First-principles data

r2SCAN predicts that the (001) facet of cubic SrSi2 (8.1 Å film) has a nearest-neighbor distance averaged over all atoms of 2.596 Å, a z_max − z_min of the slab's atomic positions of 6.893 Å and a separation of the closest pair of atoms of 2.309 Å. r2SCAN gives the (100) facet of t-ZrO2 (3.6 Å film) a nearest-neighbor distance averaged over all atoms of 1.992 Å, a z_max − z_min of the slab's atomic positions of 1.884 Å and a separation of the closest pair of atoms of 1.992 Å. PBE gives the (100) surface of Cu2AlN2I [I-4m2] (3.8 Å film) a nearest-neighbor distance averaged over all atoms of 2.037 Å, a z_max − z_min of the slab's atomic positions of 4.684 Å and a separation of the closest pair of atoms of 1.847 Å. PBEsol gives the (11-20) facet of rhombohedral TiWCP [R3m] (9.4 Å film) a nearest-neighbor distance averaged over all atoms of 2.168 Å, a z_max − z_min of the slab's atomic positions of 8.435 Å and a separation of the closest pair of atoms of 2.010 Å. PBE predicts that the (100) surface of PdPb2Sn2 [P2/c] (18.1 Å film) has a nearest-neighbor distance averaged over all atoms of 2.855 Å, a z_max − z_min of the slab's atomic positions of 15.06 Å and a separation of the closest pair of atoms of 2.784 Å. PBEsol gives the (10-10) surface of hcp Sr [P63/mmc] (14.5 Å film) a nearest-neighbor distance averaged over all atoms of 4.131 Å, a z_max − z_min of the slab's atomic positions of 12.02 Å and a separation of the closest pair of atoms of 4.102 Å. PBEsol gives the (100) facet of tetragonal Ca4P2O [I4/mmm] (4.5 Å film) a nearest-neighbor distance averaged over all atoms of 2.519 Å, a z_max − z_min of the slab's atomic positions of 2.442 Å and a separation of the closest pair of atoms of 2.229 Å. PBEsol predicts that the (100) facet of monoclinic YScInN3 [C2/m] (4.9 Å film) has a nearest-neighbor distance averaged over all atoms of 2.248 Å, a z_max − z_min of the slab's atomic positions of 3.394 Å and a separation of the closest pair of atoms of 2.144 Å.